DFT results

glassy La₂O₃, reaction La-O + NH3 → La-NH2 + H-O of one molecule with one La-O bond, at one representative 2.46 Å La–O bond, attacked La coordinated by 7 O, leaving O by 4 La at 104°, 106° and 135° to that bond by r2SCAN on r2SCAN+rVV10 geometries (remark: barely checked against measurements; a learned potential made the glass; other bonds change too; probably about 0.2 eV too low, to judge by coupled cluster on molecules; the search is unsure in glasses with a metal; the attacked bond doesn't fully break; includes a lasting rearrangement of the glass) -> ETS (vs. free gas + empty glass) 1.00 eV
glassy La₂Si₂O₇, reaction La-O + NH3 → La-NH2 + H-O of one molecule with one La-O bond, at one representative 2.43 Å La–O bond, attacked La coordinated by 8 O, leaving O by 1 Si and 2 La at 108° and 157° to that bond by PBE0-D3(BJ) on r2SCAN+rVV10 geometries (remark: barely checked against measurements; a learned potential made the glass; other bonds change too; probably about 0.2 eV too low, to judge by coupled cluster on molecules; the search is unsure in glasses with a metal; includes a lasting rearrangement of the glass; a higher saddle may lie on the way) -> ETS (vs. free gas + empty glass) 1.37 eV
glassy GeS₂, reaction Ge-S + H2 → Ge-H + H-S of one molecule with one Ge-S bond, for one representative 2.22 Å Ge–S bond, attacked Ge coordinated by 4 S, leaving S by 2 Ge, Ge–S–Ge angle 106° by r2SCAN+rVV10 (remark: barely checked against measurements; a learned potential made the glass; probably about 0.2 eV too low, to judge by coupled cluster on molecules) -> ETS (vs. free gas + empty glass) 1.98 eV, ETS − E(lowest state of the molecule beside the bond) 2.06 eV
SiO₂ (amorphous) with 2.1 × 10¹⁴ OSiMe3/cm² and 2.1 × 10¹⁴ OH/cm², etch step (*O)3Si(OH) + HF(g) + NH3(g) → (*O)3SiF + H2O(g) + NH3(g) (HF replacing OH, with NH3 as the proton's relay), reaction site: Si, initial bonds to O: 1.60, 1.61, 1.62 and 1.65 Å, bond broken: 1.62 Å, cell area: 1.45 nm² by RPBE//r2SCAN+rVV10 (remark: r2SCAN+rVV10 missed its lab check on barriers; one patch of a glass that a learned potential made; one site of one small amorphous model) -> TS energy relative to isolated reactants 0.68 eV, reverse barrier height measured from the adsorbed product state 1.31 eV
glassy GeSe, reaction Ge-Ge + CH3OH → Ge-OCH3 + H-Ge of one molecule with one Ge-Ge bond, 2.52 Å bond (chosen for low TS and low product), Ge attacked with 3 Se and 1 Ge neighbours, leaving Ge with 2 Se and 2 Ge neighbours at 96°, 102° and 140° to the bond by rev-vdW-DF2 on r2SCAN+rVV10 geometries (remark: barely checked against measurements; a learned potential made the glass; other bonds change too; probably about 0.2 eV too low, to judge by coupled cluster on molecules; a higher saddle may lie on the way) -> ETS (vs. free gas + empty glass) 1.22 eV, ETS − E(lowest state of the molecule beside the bond) 1.22 eV
amorphous InGaZnO4, reaction In-O + H2S → In-SH + H-O of one molecule with one In-O bond, mean over 2 typical bonds by r2SCAN+rVV10 (remark: barely checked against measurements; a learned potential made the glass; probably about 0.2 eV too low, to judge by coupled cluster on molecules; the search is unsure in glasses with a metal; many such bonds gave no path; the molecule may have easier ways to react; at some sites the attacked bond doesn't fully break) -> ETS (vs. free gas + empty glass) 3.23 eV